DFT results

Q: What does r²SCAN-D4/SMD//B3LYP-D4 give for aqueous-phase Si–H hydrolysis of SiHF2-H by H2O (3 additional explicit water molecules, pure water, associative mechanism) (remark: this method missed its lab check; the change with temperature is unreliable)?
A: The log10 of the Eyring rate constant per bond (s⁻¹) in pure water at 80 °C is 5.0 and the log10 of the Eyring rate constant per bond (s⁻¹) in pure water at 160 °C is 5.1.

Task: estimate the r²SCAN-D4/SMD//B3LYP-D4 result for the aqueous oxidation of the Ge-Ge bond of GeH(GeH3)F-GeH3 (a cluster model of germanium) by peracetic acid (3 further explicit waters, etchant at 1 mol/L, multistep oxidation) (remark: this method missed its lab check; the change with temperature is unreliable; ωB97M-V's barriers for Ge and SiGe are far above those from measured etch rates).
Answer: base-10 logarithm of the per-bond Eyring rate in s⁻¹ at 80 °C and an etchant concentration of 1 mol L⁻¹ 0.9

Task: estimate the ωB97M-V/C-PCM//B3LYP-D4 result for the aqueous cleavage of the Si-N bond of SiF3-NHSiH3 (a cluster model of silicon nitride) by HF with HCl (3 further explicit waters, etchant at 1 mol/L, its parts already together, associative path) (remark: this method missed its lab check; the change with temperature is unreliable; ωB97M-V's Si-N barriers are far below those from measured etch rates).
Answer: base-10 logarithm of the per-bond Eyring rate in s⁻¹ at 80 °C and a pre-associated etchant concentration of 1 mol L⁻¹ 3.0

Task: estimate the LC-ωPBE-D3(BJ)/SMD//B3LYP-D4 result for F⁻-induced Zr–O bond scission in the ZrO2 model cluster Zr(OH)3-OZr(OH)3 in water (3 additional explicit water molecules, 1 M etchant, pathway in which the metal first binds the incoming group) (remark: this method missed its lab check; the change with temperature is unreliable; the metal has fewer neighbors than in many solids, so may react far more easily than its film; the metal may hold too few waters; ωB97M-V's barriers on metals are below measured ones; forms with a further bridge, which can be much lower, were left out).
Answer: base-10 logarithm of the per-bond Eyring rate in s⁻¹ at 80 °C and an etchant concentration of 1 mol L⁻¹ 5.2

Q: What does r²SCAN-D4/SMD//B3LYP-D4 give for the aqueous cleavage of the Ge-O bond of Ge(OH)3-OSiH3 (a cluster model of SiGe's oxide) by water (helped by NH3) (3 additional explicit water molecules, 1 M etchant, associative mechanism) (remark: this method missed its lab check; the change with temperature is unreliable)?
A: The base-10 logarithm of the per-bond Eyring rate in s⁻¹ at 80 °C and an etchant concentration of 1 mol L⁻¹ is 7.0.

Task: estimate the r²SCAN-D4/SMD//B3LYP-D4 result for the aqueous cleavage of the Si-O bond of Si(OH)3-OAl(OH)3⁻ (a cluster model of a silicate of Al) by HF (3 further explicit waters, etchant at 1 mol/L, associative path) (remark: this method missed its lab check; the change with temperature is unreliable; the metal has fewer neighbors than in many solids, so may react far more easily than its film; the metal may hold too few waters; forms with a further bridge, which can be much lower, were left out).
Answer: base-10 logarithm of the per-bond Eyring rate in s⁻¹ at 80 °C and an etchant concentration of 1 mol L⁻¹ 4.5

Task: estimate the PBE0-D3(BJ)/SMD//B3LYP-D4 result for Si–H bond scission by F⁻(aq) in the silicon model cluster Si(SiH3)3–H (3 more waters included explicitly, 1 mol dm⁻³ etchant, proceeds directly with no adduct) (remark: this method missed its lab check; the change with temperature is unreliable).
Answer: base-10 logarithm of the per-bond Eyring rate in s⁻¹ at 80 °C and an etchant concentration of 1 mol L⁻¹ -8.1

Task: estimate the ωB97M-V/C-PCM//B3LYP-D4 result for acid hydrolysis of the Si–O bond in the low-k organosilicate cluster model Si(CH3)3-OSiH3 by aqueous H3O⁺ (3 more waters included explicitly, 1 mol dm⁻³ etchant, proceeds directly with no adduct) (remark: this method missed its lab check; the change with temperature is unreliable; probably too high, as the hydronium must stay beside the bond).
Answer: base-10 logarithm of the per-bond Eyring rate in s⁻¹ at 80 °C and an etchant concentration of 1 mol L⁻¹ -3.0 and base-10 logarithm of the per-bond Eyring rate in s⁻¹ at 160 °C and an etchant concentration of 1 mol L⁻¹ -1.5

Task: estimate the PBE0-D3(BJ)/SMD//B3LYP-D4 result for Si–O bond cleavage in the silicon oxynitride cluster model Si(NH2)(OH)2-OSiH3 by HF together with H3O⁺ in aqueous solution (3 additional explicit water molecules, 1 M preassociated etchant, associative pathway) (remark: this method missed its lab check; the change with temperature is unreliable; probably overstates the barrier, as another protonated group would leave first).
Answer: base-10 logarithm of the per-bond Eyring rate in s⁻¹ at 80 °C and a pre-associated etchant concentration of 1 mol L⁻¹ 5.6

Task: estimate the DLPNO-CCSD(T)/CBS//B3LYP-D4 plus ωB97M-V/SMD solvation result for the aqueous cleavage of the Si-As bond of SiH2(OH)-AsH2 (a cluster model of arsenic-doped silicon) by HF2⁻ (3 further explicit waters, etchant at 1 mol/L, associative path) (remark: this method missed its lab check; the change with temperature is unreliable).
Answer: base-10 logarithm of the per-bond Eyring rate in s⁻¹ at 80 °C and an etchant concentration of 1 mol L⁻¹ 4.1

Q: What does r²SCAN-D4/SMD//B3LYP-D4 give for water attack on cluster-modeled SiO2 (Si(OSiH3)F2-OSiH3) with Si-O bond rupture in aqueous solution (3 additional explicit water molecules, pure water, associative mechanism) (remark: this method missed its lab check; the change with temperature is unreliable)?
A: The log10 of the Eyring rate constant per bond (s⁻¹) in pure water at 80 °C is 5.3 and the log10 of the Eyring rate constant per bond (s⁻¹) in pure water at 160 °C is 5.2.

Task: estimate the PBE0-D3(BJ)/SMD//B3LYP-D4 result for the aqueous cleavage of the Si-O bond of Si(CH(CH3)2)(OH)2-OSiH3 (a cluster model of a low-k film or a silane's monolayer) by HF (3 further explicit waters, etchant at 1 mol/L, associative path) (remark: this method missed its lab check; the change with temperature is unreliable).
Answer: base-10 logarithm of the per-bond Eyring rate in s⁻¹ at 80 °C and an etchant concentration of 1 mol L⁻¹ 1.0

Task: estimate the LC-ωPBE-D3(BJ)/SMD//B3LYP-D4 result for the aqueous cleavage of the Si-Si bond of Si(SiH3)2(OH)-SiH3 (a cluster model of silicon) by F⁻ (3 further explicit waters, etchant at 1 mol/L, associative path) (remark: this method missed its lab check; the change with temperature is unreliable).
Answer: base-10 logarithm of the per-bond Eyring rate in s⁻¹ at 80 °C and an etchant concentration of 1 mol L⁻¹ -2.4

Task: estimate the LC-ωPBE-D3(BJ)/SMD//B3LYP-D4 result for Si–N bond cleavage in the silicon oxynitride cluster model Si(OSiH3)(NH2)2-NHSiH3 by HF together with H3O⁺ in aqueous solution (3 additional explicit water molecules, 1 M preassociated etchant, associative pathway) (remark: this method missed its lab check; the change with temperature is unreliable; probably overstates the barrier, as another protonated group would leave first; ωB97M-V's Si-N barriers are far below those from measured etch rates).
Answer: base-10 logarithm of the per-bond Eyring rate in s⁻¹ at 80 °C and a pre-associated etchant concentration of 1 mol L⁻¹ 8.6

Task: estimate the ωB97M-V/C-PCM//B3LYP-D4 result for the hydrolysis of the Ge-H bond of Ge(GeH3)2(SiH3)-H (SiGe cluster model) in water (direct mechanism in pure water, no adduct, 3 extra explicit H2O) (remark: this method missed its lab check; the change with temperature is unreliable; ωB97M-V's barriers for Ge and SiGe are far above those from measured etch rates).
Answer: log10 of the Eyring rate constant per bond (s⁻¹) in pure water at 80 °C -20.0 and log10 of the Eyring rate constant per bond (s⁻¹) in pure water at 160 °C -15.5

Task: estimate the LC-ωPBE-D3(BJ)/SMD//B3LYP-D4 result for the aqueous cleavage of the Si-O bond of SiF3-OSO2OH (a cluster model of SiO2 in sulfuric acid) by acid hydrolysis with H3O⁺ (3 further explicit waters, etchant at 1 mol/L, associative path) (remark: this method missed its lab check; the change with temperature is unreliable; a lower path may exist; probably too high, as the hydronium must stay beside the bond).
Answer: base-10 logarithm of the per-bond Eyring rate in s⁻¹ at 80 °C and an etchant concentration of 1 mol L⁻¹ 8.5 and base-10 logarithm of the per-bond Eyring rate in s⁻¹ at 160 °C and an etchant concentration of 1 mol L⁻¹ 7.2

Task: estimate the r²SCAN-D4/SMD//B3LYP-D4 result for the aqueous oxidation of the Si-Si bond of Si(BH3⁻)(SiH3)(OH)-SiH3 (a cluster model of silicon with boron) by peracetic acid (3 additional explicit water molecules, 1 M etchant, single-step oxidation) (remark: this method missed its lab check; the change with temperature is unreliable).
Answer: base-10 logarithm of the per-bond Eyring rate in s⁻¹ at 80 °C and an etchant concentration of 1 mol L⁻¹ 2.8

Task: estimate the ωB97M-V/C-PCM//B3LYP-D4 result for F⁻-induced Zr–O bond scission in the ZrO2 model cluster ZrF3-OZr(OH)3 in water (3 additional explicit water molecules, 1 M etchant, pathway in which the metal first binds the incoming group) (remark: this method missed its lab check; the change with temperature is unreliable; the metal has fewer neighbors than in many solids, so may react far more easily than its film; the metal may hold too few waters; ωB97M-V's barriers on metals are below measured ones; forms with a further bridge, which can be much lower, were left out).
Answer: base-10 logarithm of the per-bond Eyring rate in s⁻¹ at 80 °C and an etchant concentration of 1 mol L⁻¹ 0.7

Q: What does r²SCAN-D4/SMD//B3LYP-D4 give for the reaction of H3O⁺(aq) with the Y2O3 model cluster Y(OH)2(H2O)-OY(OH)2(H2O) that hydrolyzes the Y–O bond (3 additional explicit water molecules, 1 M etchant, hydrolysis) (remark: this method missed its lab check; the change with temperature is unreliable; the metal has fewer neighbors than in many solids, so may react far more easily than its film; the metal may hold too few waters; ωB97M-V's barriers on metals are below measured ones; forms with a further bridge, which can be much lower, were left out)?
A: The base-10 logarithm of the per-bond Eyring rate in s⁻¹ at 80 °C and an etchant concentration of 1 mol L⁻¹ is 5.5 and the base-10 logarithm of the per-bond Eyring rate in s⁻¹ at 160 °C and an etchant concentration of 1 mol L⁻¹ is 6.5.

Q: What does LC-ωPBE-D3(BJ)/SMD//B3LYP-D4 give for the aqueous-phase reaction in which peroxyacetic acid oxidizes the Si–H bond of the silicon model cluster Si(SiH3)3–H (3 additional explicit water molecules, 1 M etchant, single-step oxidation) (remark: this method missed its lab check; the change with temperature is unreliable; B3LYP-D4 and ωB97M-V disagree, so the saddle may be misplaced)?
A: The base-10 logarithm of the per-bond Eyring rate in s⁻¹ at 80 °C and an etchant concentration of 1 mol L⁻¹ is -13.0.

Q: What does PBE0-D3(BJ)/SMD//B3LYP-D4 give for the attack of two HF molecules in water that cleaves the Si–O bond of Si(OSiH3)(OH)2-OSiH3 (a molecular model of SiO2) (3 additional explicit water molecules, 1 M preassociated etchant, associative pathway) (remark: this method missed its lab check; the change with temperature is unreliable)?
A: The base-10 logarithm of the per-bond Eyring rate in s⁻¹ at 80 °C and a pre-associated etchant concentration of 1 mol L⁻¹ is 1.4.

Q: What does ωB97M-V/C-PCM//B3LYP-D4 give for the aqueous cleavage of the Si-Si bond of SiH2(OH)-SiH2BH3⁻ (a cluster model of boron-doped silicon) by F⁻ (3 additional explicit water molecules, 1 M etchant, associative mechanism) (remark: this method missed its lab check; the change with temperature is unreliable; continuum solvation is poor at so high a charge)?
A: The base-10 logarithm of the per-bond Eyring rate in s⁻¹ at 80 °C and an etchant concentration of 1 mol L⁻¹ is -6.7.

Task: estimate the r²SCAN-D4/SMD//B3LYP-D4 result for Ge-H bond cleavage in Ge(GeH3)2(SiH3)-H (SiGe cluster model) by aqueous OH⁻ (3 more waters included explicitly, 1 mol dm⁻³ etchant, proceeds directly with no adduct) (remark: this method missed its lab check; the change with temperature is unreliable; ωB97M-V's barriers for Ge and SiGe are far above those from measured etch rates).
Answer: base-10 logarithm of the per-bond Eyring rate in s⁻¹ at 80 °C and an etchant concentration of 1 mol L⁻¹ -6.7

Task: estimate the ωB97M-V/C-PCM//B3LYP-D4 result for HF attack with Si–N bond breaking at the Si(OH)2-NH site of a Si(OH)2NH(SiH2NH) ring cluster representing silicon nitride in aqueous medium (3 more waters included explicitly, 1 mol dm⁻³ etchant, proceeds directly with no adduct) (remark: this method missed its lab check; the change with temperature is unreliable; ωB97M-V's Si-N barriers are far below those from measured etch rates).
Answer: base-10 logarithm of the per-bond Eyring rate in s⁻¹ at 80 °C and an etchant concentration of 1 mol L⁻¹ 4.3